Computed values

Q: What does DFT-r2SCAN give for a Zn atom (bonded to 4 O; to 3 O without the defect; 3.78 Å from the defect) at an O vacancy (charge +2; the missing O was bonded to 2 In and 2 Zn; nearest metals Zn at 2.2 Å, In at 2.3 Å, In at 2.4 Å, Zn at 2.5 Å and Zn at 3.4 Å) in amorphous form of InGaZnO$_4$ (remark: not checked against measurements; a learned potential made the glass; without the cell's charged background, about 0.2 eV higher per unit of positive charge; with the core hole its sign may differ)?
A: The initial-state Zn 1s binding-energy shift (relative to its element's mean in the defect-free film) is 0.64 eV and the initial-state Zn 1s binding-energy shift (relative to the same atom without the defect) is -0.18 eV.